Relaxed structures from a DFT study of one N2 molecule in silicon-rich hydrogenated amorphous silicon nitride (SiN:H) with 13% H (modelled as Si52N56H16)

They can include metastable forms, forms that only their symmetry keeps from distorting, and reference structures, such as a clean host or a free molecule. Many lattices were held, and may come from another functional. Learned potentials proposed many of the starting structures, and made any amorphous part.

A cell of the film with one added N2 (16 H, 58 N and 52 Si atoms), relaxed in r2SCAN+rVV10:
126
Lattice="11.4863 -0.1544 0.0192 -0.1547 11.3908 0.1011 0.0189 0.1016 11.1727" pbc="T T T"
H 4.136 8.033 0.078
N 4.767 5.574 0.238
Si 7.394 6.877 0.189
Si 5.038 3.824 0.45
Si 2.107 3.218 0.562
H 7.686 5.536 0.722
N 8.936 10.442 0.771
Si 0.85 10.029 0.909
N 1.521 1.622 0.951
N -0.06 6.672 1.039
H 4.22 10.351 0.995
Si 4.737 7.13 1.09
Si 9.416 8.876 1.259
N 6.372 7.59 1.42
N 7.898 1.472 1.483
Si 10.423 5.204 1.717
N 11.077 9 1.688
Si 7.986 11.208 1.997
N 4.764 3.431 2.112
N 2.03 3.928 2.092
Si 4.878 10.78 2.249
Si 0.357 7.75 2.327
N 6.544 10.287 2.288
N 1.772 10.639 2.293
H 7.53 3.809 2.409
Si 1.801 0.929 2.595
H 8.232 5.379 2.594
Si 4.838 1.736 2.74
N 8.649 8.414 2.721
Si 6.939 8.64 2.7
N 9.166 5.695 2.845
N 2.003 7.991 2.756
Si 7.774 2.436 2.884
Si 0.514 4.16 2.897
Si 3.501 4.452 2.858
Si 3.393 6.87 2.888
H 8.764 11.196 3.247
N 3.256 1.414 3.534
Si 2.311 9.57 3.521
N 4.057 9.849 3.565
N 6.323 1.88 3.659
Si 9.334 7.164 3.735
N 11.055 7.193 3.791
N 0.534 1.018 3.886
N 9.171 2.323 3.892
Si 10.941 2.285 4.051
N 1.138 4.936 4.342
N 6.416 8.396 4.318
N 4.032 7.237 4.447
Si 4.799 8.784 4.691
H 8.956 2.836 4.754
H 6.657 5.832 4.769
Si 2.638 4.068 4.928
Si 0.41 6.384 4.906
N 1.411 9.869 5.068
Si 0.894 0.049 5.332
Si 3.17 1.828 5.26
Si 6.365 2.09 5.337
N 8.696 7.337 5.346
Si 6.997 7.138 5.396
N 10.986 2.799 5.733
H 6.878 3.448 5.668
N 1.634 7.245 5.696
H 7.321 1.096 5.881
N 4.787 1.748 5.917
Si 3.285 6.686 5.882
N 10.693 5.838 6.09
N 3.179 5.005 6.235
N 2.152 0.844 6.292
Si 1.145 8.696 6.395
N 4.652 9.147 6.383
N 10.981 -0.081 6.452
Si 11.249 4.309 6.667
Si 9.828 7.234 6.669
H 5.108 10.007 6.69
Si 10.798 1.58 6.922
N 10.917 8.57 6.855
N 6.41 7.122 7.058
Si 4.747 7.666 7.312
Si 1.908 5.101 7.429
Si 4.988 1.426 7.606
H 7.595 11.344 7.747
H 10.387 4.161 7.841
H 8.425 4.304 7.799
Si 10.784 10.033 7.838
H 4.948 11.371 7.94
Si 2.039 1.283 8.014
N 9.511 1.885 8.041
N 1.928 8.695 8.005
N 0.541 2.123 8.08
N 6.47 2.173 8.162
N 7.607 4.726 8.233
N 9.014 7.212 8.223
N 3.574 2.062 8.306
Si 7.459 6.456 8.304
Si 7.934 1.224 8.363
Si 2.332 7.067 8.597
N 2.152 4.215 8.875
N 4.962 4.521 8.917
N 4.082 7.221 8.904
Si 6.458 3.702 8.99
Si 1.266 9.894 9.109
Si 3.609 3.484 9.235
N 9.593 9.925 9.189
Si 10.79 2.229 9.259
N 5.965 9.614 9.292
N 1.909 0.155 9.384
Si 9.653 8.138 9.604
Si 5.042 6.077 9.749
N 6.656 6.733 9.798
N 1.26 6.43 9.886
N 10.996 3.743 10.031
N 8.122 0.968 10.052
Si 1.089 4.674 10.139
H 9 5.264 10.248
N 6.036 10.073 10.304
N 10.817 0.928 10.378
Si 9.3 11.226 10.418
Si 0.246 7.572 10.637
N 1.188 9.08 10.687
N 6.51 3.322 10.754
Si 0.939 0.64 10.855
N 3.656 3.189 10.922
Si 9.593 4.145 11.013
Si 7.918 2.342 11.133
N 8.811 7.957 11.119

A cell of the film with one added N2 (16 H, 58 N and 52 Si atoms), relaxed in r2SCAN+rVV10:
126
Lattice="11.4863 -0.1544 0.0192 -0.1547 11.3908 0.1011 0.0189 0.1016 11.1727" pbc="T T T"
H 4.131 8.055 0.082
N 4.764 5.591 0.231
Si 7.39 6.889 0.167
Si 5.039 3.842 0.462
Si 2.108 3.216 0.57
H 7.673 5.542 0.691
N 8.927 10.424 0.738
Si 0.853 10.029 0.913
N 1.531 1.617 0.951
N -0.059 6.678 1.031
H 4.248 10.421 0.974
Si 4.733 7.142 1.084
Si 9.42 8.871 1.248
N 6.372 7.59 1.399
N 7.84 1.448 1.486
Si 10.426 5.21 1.704
N 11.076 9.005 1.693
Si 7.986 11.187 1.964
N 4.776 3.448 2.125
N 2.019 3.899 2.114
Si 0.355 7.751 2.325
N 6.55 10.269 2.278
N 1.779 10.642 2.295
Si 4.897 10.794 2.254
H 7.715 3.773 2.425
H 8.225 5.418 2.538
Si 1.827 0.936 2.602
N 8.649 8.406 2.711
Si 6.938 8.62 2.681
Si 4.881 1.751 2.764
N 9.161 5.696 2.82
N 2 7.991 2.751
Si 7.82 2.393 2.911
Si 0.497 4.161 2.902
Si 3.493 4.449 2.865
Si 3.386 6.864 2.879
H 8.809 11.142 3.174
N 3.294 1.41 3.546
Si 2.316 9.569 3.516
N 4.066 9.838 3.546
N 6.351 1.944 3.716
Si 9.333 7.154 3.722
N 11.053 7.181 3.786
N 0.583 1.039 3.905
N 9.205 2.103 3.895
Si 10.941 2.28 4.071
N 1.132 4.922 4.349
N 6.396 8.336 4.28
N 4.018 7.223 4.441
Si 4.796 8.764 4.67
H 8.861 1.757 4.797
H 6.653 5.792 4.761
Si 2.638 4.053 4.935
Si 0.407 6.375 4.907
N 1.423 9.87 5.066
Si 0.925 0.057 5.339
Si 3.195 1.811 5.278
N 8.687 7.31 5.329
N 7.622 10.677 5.314
Si 6.281 2.379 5.36
Si 6.988 7.1 5.373
H 6.395 3.833 5.609
N 10.999 2.791 5.748
N 1.629 7.24 5.692
N 4.812 1.709 5.948
Si 3.275 6.676 5.878
H 7.474 1.731 5.96
N 8.281 10.105 6.006
N 10.69 5.837 6.09
N 3.172 4.997 6.24
N 2.179 0.833 6.314
Si 1.144 8.694 6.388
N 4.646 9.141 6.361
N 11.011 -0.069 6.456
Si 11.238 4.309 6.671
Si 9.823 7.235 6.656
H 5.021 10.036 6.671
N 10.915 8.572 6.836
Si 10.822 1.584 6.942
N 6.404 7.119 7.037
Si 4.738 7.661 7.296
Si 1.901 5.097 7.435
Si 5.006 1.416 7.646
H 7.688 0.017 7.661
H 10.379 4.163 7.848
H 8.424 4.318 7.81
Si 10.784 10.031 7.827
Si 2.054 1.28 8.031
N 1.922 8.695 7.999
H 4.99 11.362 8.033
N 9.524 1.879 8.057
N 0.557 2.123 8.1
N 6.461 2.205 8.199
N 7.604 4.742 8.238
N 9.009 7.221 8.208
N 3.585 2.06 8.328
Si 7.454 6.471 8.291
Si 7.928 1.262 8.381
Si 2.329 7.071 8.591
N 2.154 4.216 8.883
N 4.957 4.54 8.923
N 4.08 7.243 8.895
Si 6.455 3.73 9.01
Si 1.261 9.892 9.107
Si 3.613 3.491 9.246
N 9.587 9.93 9.168
Si 10.801 2.225 9.275
N 1.91 0.147 9.391
Si 9.652 8.143 9.589
Si 5.036 6.1 9.745
N 6.646 6.769 9.779
N 1.262 6.433 9.883
N 11.002 3.739 10.042
N 8.111 0.969 10.061
Si 1.093 4.678 10.146
H 8.993 5.243 10.244
N 10.816 0.921 10.387
Si 9.293 11.223 10.399
Si 0.245 7.575 10.629
N 1.183 9.081 10.686
N 6.515 3.349 10.772
Si 0.941 0.636 10.86
N 3.661 3.202 10.935
Si 9.593 4.135 11.019
Si 7.903 2.339 11.148
N 8.821 7.949 11.108

A cell of the film with one added N2 (16 H, 58 N and 52 Si atoms), relaxed in r2SCAN+rVV10:
126
Lattice="11.2671 -0.0066 -0.0688 -0.0067 11.2445 -0.048 -0.0685 -0.0476 11.0235" pbc="T T T"
H 11.219 4.317 0.21
Si 9.155 6.741 0.165
H 5.36 8.701 0.265
H 9.604 1.245 0.546
Si 2.034 0.138 0.558
H 0.583 0.392 0.571
N 2.826 1.638 0.587
N 4.842 5.901 0.605
Si 2.322 7.409 0.614
Si 3.488 4.776 0.742
N 7.731 5.97 0.759
Si 0.168 8.422 0.801
Si 8.187 1.155 0.93
H 10.221 10.801 1.155
N 7.529 2.686 1.374
N 2.24 5.818 1.369
N 5.086 0.755 1.494
N 10.064 7.547 1.474
N 3.551 8.185 1.727
N 4.087 3.588 1.907
Si 3.805 1.869 1.998
Si 4.741 6.977 1.966
N 2.33 10.553 2.001
H 0.065 3.834 2.11
N 10.437 10.801 2.156
N 7.767 0.179 2.274
Si 7.274 5.969 2.419
N 6.299 7.406 2.422
Si 0.686 9.972 2.35
Si 6.107 0.27 2.751
Si 3.576 9.561 2.808
Si 7.316 2.96 3.105
N 6.533 4.53 3.06
Si 2.45 5.921 3.088
N 5.399 9.979 3.134
Si 9.016 10.687 3.084
Si 9.427 7.679 3.202
Si 4.834 4.43 3.276
N 4.162 6.006 3.29
N 8.352 9.08 3.342
N 8.615 6.168 3.381
Si 0.424 3.846 3.535
Si 6.611 8.713 3.475
H 0.682 9.265 3.615
N 3.32 1.465 3.7
N 6.144 1.745 3.742
N 2.01 4.423 3.77
H 1.133 11.193 3.932
N 1.653 7.093 4.037
N 8.79 3.168 4.118
N 0.245 2.286 4.229
N 10.823 5.022 4.348
Si 1.67 1.24 4.398
Si 9.119 4.9 4.458
N 9.386 0.329 4.569
Si 4.749 1.991 4.739
N 10.379 7.699 4.671
N 4.453 3.686 4.78
Si 2.333 8.532 4.823
Si 9.94 1.933 4.917
Si 0.289 6.478 4.938
H 5.606 7.352 5.004
N 6.329 8.07 5.012
Si 2.857 4.226 5.275
H 8.64 5.249 5.804
N 1.054 9.428 5.765
Si 9.007 10.534 5.855
Si 10.588 8.845 5.97
N 7.236 10.481 6.041
N 1.808 1.068 6.104
N 3.34 7.808 6.112
N 5.09 1.332 6.341
H 7.644 1.751 6.256
N 6.385 4.806 6.311
Si 6.411 8.994 6.438
N 0.893 6.456 6.543
N 5.763 5.682 6.601
Si 2.659 6.248 6.583
H 10.393 4.496 6.711
Si 6.713 0.748 6.817
N 10.231 1.932 6.787
Si 2.13 2.664 6.765
Si 1.653 10.73 6.753
H 8.059 7.454 6.997
Si 4.154 8.881 7.218
N 3.193 10.318 7.445
Si 10.189 0.269 7.546
Si 4.211 2.263 7.534
N 7.418 8.08 7.487
Si 10.696 3.406 7.632
N 10.327 8.188 7.654
H 7.461 3.411 7.94
N 1.167 3.408 8.015
N 0.472 10.855 8.029
H 5.059 3.336 8.092
Si 0.372 7.087 8.072
N 2.928 5.881 8.278
H 5.698 6.031 8.707
N 1.549 8.193 8.658
N 4.271 8.233 8.837
N 9.154 10.724 8.775
N 3.361 1.475 8.862
Si 7.838 0.597 9.041
Si 1.852 4.704 8.986
Si 3.441 11.028 8.991
Si 8.222 2.925 9.126
N 9.794 3.695 9.102
Si 7.142 7.77 9.124
Si 9.632 9.031 9.129
N 0.425 5.734 9.256
N 6.483 6.188 9.34
Si 2.9 7.343 9.316
Si 0.964 9.688 9.275
N 4.937 10.713 9.744
Si 5.405 9.043 9.873
N 8.628 7.896 9.971
Si 10.434 4.977 10.148
N 2.247 10.456 10.096
Si 3.512 2.421 10.279
N 2.862 4.019 10.277
N 10.943 9.217 10.253
N 5.247 2.31 10.456
N 7.228 0.382 10.668
Si 5.553 0.654 10.873
Si 6.667 3.242 10.909
Si 6.277 5.456 10.854

A cell of the film with one added N2 (16 H, 58 N and 52 Si atoms), relaxed in r2SCAN+rVV10:
126
Lattice="11.2671 -0.0066 -0.0688 -0.0067 11.2445 -0.048 -0.0685 -0.0476 11.0235" pbc="T T T"
H 11.052 4.367 0.186
Si 9.138 6.797 0.152
H 5.378 8.706 0.263
Si 2.131 0.054 0.609
H 9.58 1.178 0.628
N 2.845 1.597 0.606
N 4.842 5.895 0.588
Si 2.327 7.405 0.621
H 0.675 0.153 0.73
Si 3.487 4.769 0.747
N 7.725 5.989 0.735
Si 0.181 8.439 0.8
Si 8.166 1.137 0.948
H 10.216 10.782 1.178
N 7.525 2.681 1.364
N 2.241 5.811 1.373
N 5.101 0.748 1.507
N 10.066 7.574 1.466
N 3.566 8.17 1.73
N 4.094 3.587 1.921
Si 3.822 1.867 2.017
Si 4.752 6.964 1.957
H 0.067 3.877 2.117
N 2.415 10.524 2.062
N 10.44 10.783 2.177
N 7.757 0.165 2.291
Si 0.721 9.994 2.343
Si 7.285 5.97 2.4
N 6.305 7.401 2.416
Si 6.106 0.259 2.773
Si 3.615 9.514 2.853
Si 7.32 2.957 3.095
N 6.548 4.533 3.05
Si 2.456 5.917 3.091
Si 9.016 10.679 3.097
Si 9.436 7.684 3.198
N 5.41 9.964 3.164
Si 4.852 4.438 3.292
N 4.169 6.004 3.285
N 8.631 6.168 3.357
N 8.352 9.073 3.351
Si 0.422 3.859 3.543
Si 6.619 8.693 3.485
H 0.709 9.264 3.597
N 3.334 1.494 3.724
N 6.146 1.75 3.749
N 2.015 4.422 3.784
H 1.15 11.212 3.917
N 1.657 7.084 4.041
N 8.797 3.159 4.097
N 0.248 2.292 4.223
Si 1.679 1.257 4.403
Si 9.098 4.896 4.447
N 10.809 5.025 4.363
N 9.382 0.331 4.575
N 10.381 7.703 4.672
Si 4.764 2.016 4.76
N 4.497 3.724 4.823
Si 2.349 8.513 4.83
Si 9.941 1.935 4.908
Si 0.287 6.48 4.942
H 5.682 7.259 5.028
N 6.34 8.038 5.018
Si 2.871 4.234 5.287
H 8.506 5.205 5.767
N 1.072 9.42 5.758
Si 9.013 10.541 5.866
Si 10.596 8.853 5.968
N 1.804 1.071 6.108
N 3.351 7.788 6.127
N 7.236 10.471 6.052
H 7.649 1.734 6.245
N 5.095 1.347 6.36
Si 6.413 8.978 6.433
N 0.889 6.463 6.548
H 10.412 4.508 6.61
Si 2.651 6.24 6.597
Si 1.664 10.725 6.745
Si 6.714 0.745 6.823
N 10.227 1.952 6.778
Si 2.12 2.672 6.765
H 8.03 7.401 6.975
Si 4.16 8.873 7.222
N 3.205 10.318 7.437
Si 10.206 0.291 7.548
Si 4.201 2.281 7.544
N 7.408 8.043 7.467
Si 10.67 3.457 7.581
N 10.326 8.202 7.657
H 7.355 3.408 7.9
N 1.144 3.446 7.993
N 0.482 10.839 8.012
H 5.032 3.38 8.083
Si 0.373 7.104 8.072
N 2.927 5.877 8.291
H 5.845 5.915 8.581
N 1.557 8.198 8.657
N 4.269 8.233 8.843
N 9.166 10.753 8.775
N 3.353 1.476 8.866
Si 7.848 0.626 9.039
N 9.692 3.855 8.987
Si 1.838 4.711 8.993
Si 3.451 11.027 8.982
Si 8.172 2.98 9.076
Si 7.14 7.765 9.106
Si 9.635 9.061 9.13
N 0.423 5.759 9.26
N 6.525 6.159 9.302
Si 2.901 7.342 9.323
Si 0.973 9.692 9.271
N 4.944 10.714 9.742
N 11.14 1.777 9.852
Si 5.409 9.04 9.868
N 8.607 7.956 9.975
Si 10.36 5.063 10.089
N 2.264 10.448 10.095
Si 3.502 2.406 10.293
N 2.834 3.999 10.292
N 10.951 9.232 10.252
N 5.237 2.308 10.464
N 7.228 0.396 10.66
Si 6.276 5.453 10.829
Si 5.553 0.653 10.878
N 0.148 2.149 10.939
Si 6.66 3.241 10.903

A cell of the film with one added N2 (16 H, 58 N and 52 Si atoms), relaxed in r2SCAN+rVV10:
126
Lattice="10.9977 -0.0205 -0.093 -0.0211 11.4647 -0.0557 -0.0921 -0.0551 11.6884" pbc="T T T"
N 9.826 7.191 -0.1
N 7.204 10.768 -0.034
Si 2.011 4.705 0.106
N 1.212 1.101 0.315
Si 5.154 3.736 0.32
N 2.975 8.424 0.26
Si 8.834 11.139 0.367
Si 5.832 11.385 0.821
N 8.837 1.363 0.92
Si 7.417 5.647 0.895
Si 7.767 2.759 0.988
Si 8.789 8.192 0.957
Si 4.553 8.562 0.953
H 4.419 2.71 1.1
N 8.645 4.288 1.062
Si 1.532 8.292 1.226
N 0.935 9.933 1.214
N 5.749 5.121 1.291
N 3.014 4.783 1.638
N 9.268 9.803 1.576
N 4.879 10.149 1.619
Si 1.078 1.537 1.975
N 7.982 6.964 1.978
N 0.748 3.29 2.097
Si 10.134 4.113 2.139
Si 4.43 5.753 2.199
N 4.313 7.499 2.332
Si 10.747 10.241 2.347
N 6.871 2.612 2.529
N 10.844 0.497 2.554
Si 9.395 1.329 2.57
N 1.594 7.733 2.847
Si 6.603 0.933 2.871
Si 2.178 3.918 2.932
N 10.259 5.676 2.856
Si 4.252 10.906 3.073
N 9.48 2.931 3.191
N 8.207 0.468 3.403
Si 8.662 6.243 3.412
Si 2.703 1.119 3.59
Si 3.159 8.08 3.573
Si 0.674 6.452 3.679
H -0.043 9.594 3.732
Si 7.898 3.285 3.785
N 7.535 4.955 3.906
N 4.58 5.411 3.876
N 3.048 2.79 4.041
N 1.768 5.174 3.974
N 3.531 9.663 4.026
N 5.5 0.321 4.086
H 6.667 8.286 4.502
Si 6.013 5.114 4.783
Si 3.156 5.655 4.829
N 8.946 7.18 4.863
N 2.28 0.32 5.128
Si 8.434 0.763 5.066
N 2.959 7.297 5.11
N 7.897 2.41 5.285
H 9.846 0.613 5.439
N 5.516 3.61 5.51
Si 3.804 3.201 5.615
Si 10.517 6.607 5.559
Si 7.402 7.59 5.587
Si 3.075 10.323 5.568
N 7.423 11.017 5.707
Si 5.828 0.073 5.801
H 9.496 9.608 5.76
H 10.191 5.196 5.91
H -0.05 10.648 6.027
N 6.443 6.233 6.054
H 0.668 2.14 6.154
N 3.231 4.728 6.205
Si 6.721 2.849 6.448
Si 1.809 1.274 6.512
N 4.539 10.607 6.454
Si 2.208 7.663 6.616
N 2.071 9.362 6.619
Si 8.418 10.043 6.637
N 6.06 1.386 6.933
N 3.242 2.166 6.911
N 0.552 7.173 6.974
N 7.608 8.566 6.983
Si 0.646 10.223 7.226
N 7.077 3.995 7.706
Si 3.915 5.317 7.662
Si 6.237 5.547 7.662
N 1.421 0.206 7.837
N 3.237 6.923 7.802
N 10.497 3.891 7.976
N 8.865 11.041 7.991
H 8.222 0.331 8.211
H 7.978 3.958 8.18
Si 4.576 10.495 8.231
N 10.674 9.308 8.312
N 0.305 4.538 8.515
Si 6.901 8.33 8.501
Si 5.611 1.122 8.579
Si 3.66 2.447 8.609
Si -0.002 7.633 8.58
H 9.749 6.851 8.722
N 5.23 8.904 8.669
N 3.51 4.13 8.87
N 6.811 6.656 8.937
Si 3.983 7.749 9.118
Si 2.481 11.407 9.122
Si 9.401 10.06 9.29
H 6.802 1.266 9.459
N 7.954 9.068 9.655
N 2.668 1.601 9.753
N 0.994 7.507 10.005
H 0.181 2.467 10.091
N 4.489 6.354 10.131
Si 2.305 8.664 10.338
N 1.763 10.335 10.27
Si 3.729 4.833 10.43
H 6.745 2.85 10.481
Si 6.133 6.591 10.631
H 9.207 7.022 10.717
Si 1.458 2.315 10.835
N 9.949 10.781 10.788
Si 7.209 9.057 11.238
N 6.505 2.882 11.465
Si 0.42 6.754 11.515
N 5.748 8.169 11.467
Si 0.655 10.886 11.476
H 4.893 0.569 11.584

A cell of the film with one added N2 (16 H, 58 N and 52 Si atoms), relaxed in r2SCAN+rVV10:
126
Lattice="10.9977 -0.0205 -0.093 -0.0211 11.4647 -0.0557 -0.0921 -0.0551 11.6884" pbc="T T T"
N 9.811 7.175 -0.107
N 7.19 10.753 -0.041
Si 1.997 4.69 0.1
N 1.197 1.087 0.308
Si 5.139 3.721 0.313
N 2.96 8.409 0.254
Si 8.82 11.124 0.36
Si 5.818 11.37 0.814
N 8.822 1.348 0.914
Si 7.403 5.632 0.889
Si 4.538 8.547 0.947
Si 7.752 2.744 0.982
Si 8.775 8.177 0.951
H 4.405 2.695 1.093
N 8.63 4.273 1.056
Si 1.517 8.277 1.22
N 0.921 9.918 1.207
N 5.734 5.106 1.284
N 3 4.768 1.631
N 9.254 9.788 1.569
N 4.864 10.134 1.612
Si 1.063 1.522 1.968
N 7.968 6.949 1.972
N 0.733 3.275 2.091
Si 10.12 4.098 2.132
Si 4.416 5.738 2.192
N 4.298 7.484 2.325
Si 10.732 10.226 2.341
N 10.829 0.482 2.547
N 6.857 2.597 2.523
Si 9.381 1.314 2.563
N 10.244 5.661 2.849
N 1.579 7.718 2.841
Si 6.588 0.918 2.864
Si 2.163 3.903 2.925
Si 4.237 10.891 3.067
N 9.466 2.916 3.185
N 8.192 0.453 3.396
Si 8.647 6.228 3.405
Si 2.688 1.104 3.583
Si 3.144 8.065 3.566
H 10.941 9.559 3.632
Si 0.66 6.437 3.673
Si 7.884 3.269 3.779
N 7.521 4.94 3.9
N 4.566 5.396 3.87
N 3.033 2.775 4.035
N 1.753 5.159 3.968
N 3.516 9.648 4.019
N 5.485 0.305 4.079
H 6.652 8.269 4.495
Si 5.999 5.098 4.776
Si 3.142 5.64 4.822
N 8.932 7.164 4.857
N 2.265 0.305 5.122
Si 8.42 0.747 5.06
N 2.945 7.282 5.104
N 7.883 2.395 5.279
H 9.831 0.598 5.433
N 5.502 3.594 5.503
Si 3.789 3.186 5.609
Si 10.503 6.591 5.553
Si 7.388 7.573 5.58
Si 3.06 10.308 5.561
N 7.409 11.001 5.7
Si 5.813 0.057 5.794
H 9.482 9.592 5.754
H 10.179 5.179 5.901
N 6.429 6.217 6.048
H -0.065 10.635 6.021
H 0.653 2.127 6.15
N 3.217 4.713 6.198
Si 6.706 2.834 6.441
N 4.524 10.592 6.447
Si 1.795 1.26 6.506
Si 2.193 7.648 6.609
N 2.055 9.348 6.612
Si 8.403 10.027 6.63
N 6.046 1.37 6.926
N 3.228 2.151 6.904
N 0.537 7.158 6.968
N 7.593 8.55 6.976
Si 0.631 10.209 7.22
N 7.059 3.978 7.701
Si 3.899 5.302 7.656
Si 6.221 5.532 7.657
N 1.407 0.191 7.83
N 3.221 6.908 7.796
N 10.431 3.881 7.988
N 8.849 11.025 7.984
H 8.205 0.314 8.204
H 7.959 3.94 8.176
Si 4.561 10.48 8.224
N 10.66 9.294 8.305
N 0.25 4.517 8.521
Si 6.886 8.315 8.495
Si 5.597 1.107 8.572
Si 3.646 2.433 8.603
Si -0.016 7.619 8.573
H 9.732 6.84 8.716
N 5.215 8.889 8.662
N 3.491 4.115 8.863
N 6.796 6.64 8.931
Si 3.968 7.734 9.111
Si 2.467 11.391 9.116
Si 9.386 10.045 9.283
H 6.787 1.251 9.452
N 7.94 9.052 9.649
N 2.655 1.586 9.747
N 0.979 7.492 9.998
H 0.168 2.451 10.083
N 4.474 6.339 10.124
Si 2.29 8.649 10.332
N 1.748 10.32 10.264
Si 3.714 4.818 10.424
H 6.731 2.836 10.474
Si 6.118 6.576 10.624
H 9.193 7.007 10.71
Si 1.445 2.3 10.828
N 9.935 10.766 10.781
Si 7.194 9.042 11.231
N 6.49 2.867 11.458
Si 0.405 6.738 11.509
N 5.733 8.154 11.46
Si 0.64 10.871 11.469
H 4.878 0.553 11.577

A cell of the film with one added N2 (16 H, 58 N and 52 Si atoms), relaxed in r2SCAN+rVV10:
126
Lattice="10.9977 -0.0205 -0.093 -0.0211 11.4647 -0.0557 -0.0921 -0.0551 11.6884" pbc="T T T"
N 9.817 7.188 -0.094
N 7.2 10.766 -0.037
Si 2.007 4.711 0.111
N 1.192 1.118 0.29
Si 5.146 3.738 0.322
N 2.967 8.418 0.263
Si 8.83 11.141 0.365
Si 5.827 11.384 0.816
N 8.83 1.368 0.913
Si 7.412 5.651 0.904
Si 7.758 2.761 0.988
Si 8.785 8.193 0.965
Si 4.545 8.562 0.954
H 4.413 2.712 1.103
N 8.635 4.291 1.076
Si 1.524 8.297 1.232
N 0.935 9.942 1.211
N 5.742 5.125 1.293
N 3.011 4.784 1.638
N 9.267 9.806 1.574
N 4.87 10.15 1.614
Si 1.073 1.546 1.957
N 7.98 6.966 1.989
N 0.742 3.297 2.093
Si 10.129 4.114 2.144
Si 4.423 5.757 2.2
N 4.303 7.502 2.335
Si 10.745 10.249 2.343
N 10.842 0.505 2.539
N 6.864 2.609 2.528
Si 9.391 1.332 2.563
Si 6.599 0.928 2.865
Si 2.173 3.921 2.93
N 10.254 5.674 2.864
N 1.579 7.736 2.856
Si 4.243 10.906 3.069
N 9.476 2.929 3.192
N 8.204 0.464 3.393
Si 8.66 6.238 3.421
Si 2.694 1.121 3.585
Si 3.148 8.082 3.575
Si 0.666 6.449 3.694
H -0.044 9.61 3.732
Si 7.892 3.281 3.783
N 7.529 4.951 3.904
N 4.574 5.415 3.876
N 3.038 2.791 4.037
N 1.766 5.175 3.974
N 3.519 9.666 4.022
N 5.497 0.312 4.079
H 6.681 8.272 4.501
Si 6.007 5.11 4.778
Si 3.152 5.658 4.83
N 8.95 7.155 4.883
N 2.274 0.328 5.13
Si 8.431 0.754 5.057
N 2.952 7.3 5.114
N 7.892 2.401 5.279
H 9.843 0.609 5.428
N 5.508 3.599 5.487
Si 3.798 3.201 5.609
Si 10.516 6.573 5.591
Si 7.404 7.575 5.594
Si 3.067 10.327 5.566
N 7.425 10.999 5.692
Si 5.828 0.055 5.79
H 9.508 9.598 5.771
H 10.192 5.172 5.996
H -0.055 10.685 6.048
N 6.434 6.224 6.055
H 0.667 2.153 6.187
N 3.228 4.728 6.203
Si 6.704 2.836 6.43
N 4.537 10.596 6.449
Si 1.814 1.282 6.522
Si 2.201 7.668 6.62
N 2.059 9.368 6.614
Si 8.418 10.034 6.634
N 6.062 1.368 6.917
N 3.253 2.165 6.909
N 0.553 7.172 6.989
N 7.606 8.558 6.985
Si 0.649 10.24 7.235
N 7.029 3.978 7.69
Si 3.901 5.319 7.663
Si 6.22 5.543 7.661
N 1.441 0.212 7.848
N 3.23 6.926 7.805
N 8.849 11.038 7.99
H 8.194 0.317 8.21
Si 4.584 10.487 8.227
H 7.849 3.873 8.278
N 10.68 9.327 8.317
Si 6.903 8.32 8.504
Si 5.625 1.118 8.568
Si 3.682 2.446 8.606
Si -0.009 7.65 8.579
H 9.713 6.918 8.698
N 5.233 8.897 8.67
N 3.494 4.128 8.871
N 6.809 6.644 8.939
Si 3.98 7.748 9.12
Si 2.505 11.399 9.128
Si 9.395 10.063 9.289
H 6.821 1.27 9.441
N 10.146 4.654 9.6
N 7.955 9.059 9.659
N 2.729 1.582 9.769
N 9.206 4.091 9.797
H 0.291 2.464 9.944
N 0.981 7.506 10.009
N 4.485 6.352 10.132
Si 2.299 8.66 10.342
N 1.768 10.335 10.273
Si 3.721 4.834 10.431
H 6.743 2.857 10.484
Si 6.129 6.586 10.634
H 9.216 7.064 10.708
Si 1.493 2.312 10.804
N 9.944 10.783 10.785
Si 7.205 9.054 11.241
N 6.496 2.885 11.466
Si 0.414 6.759 11.524
N 5.743 8.166 11.469
Si 0.651 10.89 11.467
H 4.89 0.569 11.578
